DFT results

r²SCAN-L run on antiperovskite La3AlN finished: near-Fermi-level density of states (DOS, window half-width ≈ 0.2 eV) = 0.503 states/eV per atom
r²SCAN+SOC run on Rb2CuBi [Cmcm] finished: atomic volume = 38.0 Å^3/atom
DSH run on MgZnSSe [R3m], -2.4% (10-10) biaxial strain finished: theoretical smallest direct gap = 3.701 eV
PET-MAD-S 1.6 (machine-learned potential) run on Ta [Im-3m], shear strain of +4.5% between the [110] and [001] directions finished: strain-induced change in total energy = 5.209 meV per atom, shear stress = 2.174 GPa
DFT-PBEsol run on ZnO, +1.6% (11-20) biaxial strain finished: theoretical smallest direct gap = 0.636 eV; vs experimental value: unstrained ZnO (wurtzite, P63mc): band gap = 3.37 eV
HSE03 run on TiRu2Ni [P4/mmm] finished: near-Fermi-level density of states (DOS, window half-width ≈ 0.2 eV) = 0.775 states/eV per atom, Fermi-surface average of vF = 4.915 10⁵ m/s
DFT-r2SCAN run on ZrIn2Ga [I4/mmm], external pressure of 0.5 GPa finished: volumetric change = -0.531 %
DFT-PBEsol run on PbSb2SnO6 [R3] finished: theoretical smallest direct gap = 2.497 eV